freestanding HfO₂ membrane with (111) faces and 5 cation layers, derived from the polar oIII polymorph (Pca2_1), polar axis along c, under -1.5% biaxial strain, 1 OH⁻ adsorbed on the positive surface and 1 H⁺ on the negative surface per 44 Å² cell / one-shot HSE06 on r2SCAN+rVV10 orbitals and geometries (remark: not checked against measurements; sensitive to the arrangement of H; the k-mesh can miss a band edge) / ionization potential (IP) on the positive-polarization side: 7.32 eV / ionisation energy I of the surface with negative bound charge: 7.01 eV / electron affinity of the positive polar surface: 1.54 eV / P− surface electron affinity: 1.23 eV / calculated band-gap energy (counting any surface states): 5.78 eV
m-ZrO₂ (111) slab in vacuum (P21/c, 8 cation layers), bare surfaces / r2SCAN+rVV10 (remark: the same calculation in HSE06 missed its lab check; the k-mesh can miss a band edge) / mean bulk-based ionization potential (IP) of the top and bottom surfaces: 7.24 eV